Simulation summary

Compound  System  Functional  Ground-state spin multiplicity
gaseous Ir(C5Me5)⁺  cation of: (pentamethylcyclopentadienyl)iridium  ωB97M-V//ωB97X-D3(BJ)  2